DFT results

oxygen vacancy occupied by two hydrogen atoms in low-density amorphous InGaZnO$_4$ (5.53 g/cm³)
functional: HSE06 (relaxed in HSE06)
remark: a learned potential made the glass; not checked against measurements
standard deviation across sites of the lowest single-step barrier for H$_2$ formation from two metal-bound H atoms in charge state 0: 0.34 eV
SD across sites of the lowest single-hop E$_a$ (2 M–H → M–H + OH, charge state 0): 0.67 eV